DFT results

Formula, Symmetry, System, Theory, Remark, Result
Hf2ZnIn, P4/mmm, "(110) surface, 6.4 Å film", MS-PBEl, -, "near-Fermi-level density of states (DOS, window half-width ≈ 0.2 eV) 1.016 states/eV per atom"
La2NiGaSi2, No. 44, "(100) surface, 6.2 Å thick layer", PBEsol, -, "near-Fermi-level density of states (DOS, window half-width ≈ 0.2 eV) 0.868 states/eV per atom"
Mg5Zr4, -, "(101) film, about 8 Å thick ({103} on the underlying tetragonal axes), with In for the outermost Mg", r2SCAN, -, "near-Fermi-level density of states (DOS, window half-width ≈ 0.2 eV) 0.760 states/eV per atom"
Pt4Si, No. 129, -, HSEsol, doubtful, "near-Fermi-level density of states (DOS, window half-width ≈ 0.2 eV) 0.396 states/eV per atom"
Te, No. 221, "(311) surface, 9.5 Å thick layer", r2SCAN, doubtful, "near-Fermi-level density of states (DOS, window half-width ≈ 0.2 eV) 0.400 states/eV per atom"
MgSn5, No. 189, "(10-10) surface, 14.8 Å thick layer", PBEsol, doubtful, "near-Fermi-level density of states (DOS, window half-width ≈ 0.2 eV) 0.467 states/eV per atom"
Hf6CuTe2, No. 189, "(10-10) surface, 6.5 Å thick layer", PBEsol, -, "near-Fermi-level density of states (DOS, window half-width ≈ 0.2 eV) 1.444 states/eV per atom"
Nb3W4Mo4, -, "(100) film, about 14 Å thick (on the ordered crystal's own axes), with Co for the outermost W", HSE06, -, "near-Fermi-level density of states (DOS, window half-width ≈ 0.2 eV) 0.486 states/eV per atom; spin polarization around the Fermi energy -2.07 %; largest atomic spin magnetic moment 1.988 Bohr magnetons"
SrRhAs, P63/mmc, -, HSE06, -, "near-Fermi-level density of states (DOS, window half-width ≈ 0.2 eV) 0.802 states/eV per atom"
Ti2Sn, No. 139, -, BEEF-vdW, -, "near-Fermi-level density of states (DOS, window half-width ≈ 0.2 eV) 1.165 states/eV per atom; average Fermi velocity 1.808 10⁵ m/s"
YScAu2Ga2, -, "slab model of the (11-20) surface, thickness ≈ 9 Å, Cu substituted for the outermost Au", r2SCAN, -, "near-Fermi-level density of states (DOS, window half-width ≈ 0.2 eV) 0.518 states/eV per atom"
Ag4ZnIn2, No. 12, "(100) surface, 5.8 Å thick layer", HSE06, doubtful, "near-Fermi-level density of states (DOS, window half-width ≈ 0.2 eV) 0.346 states/eV per atom"
FeNb2S6, No. 12, "two-dimensional (2D) nanosheet, N = 2 layers", rVV10, -, "near-Fermi-level density of states (DOS, window half-width ≈ 0.2 eV) 0.317 states/eV per atom; spin polarization around the Fermi energy -44.58 %; largest atomic spin magnetic moment 2.173 Bohr magnetons"
Ti2Ag, No. 139, -, HSE06, -, "near-Fermi-level density of states (DOS, window half-width ≈ 0.2 eV) 0.378 states/eV per atom; average Fermi velocity 5.372 10⁵ m/s"
RuO2, No. 136, "(110) surface, 9.5 Å thick layer", r2SCAN, -, "near-Fermi-level density of states (DOS, window half-width ≈ 0.2 eV) 0.680 states/eV per atom"
RuIr2Co2, No. 166, "(0001) surface, 10.5 Å thick layer", r2SCAN+rVV10, -, "near-Fermi-level density of states (DOS, window half-width ≈ 0.2 eV) 1.127 states/eV per atom; spin polarization around the Fermi energy -9.94 %; largest atomic spin magnetic moment 2.223 Bohr magnetons"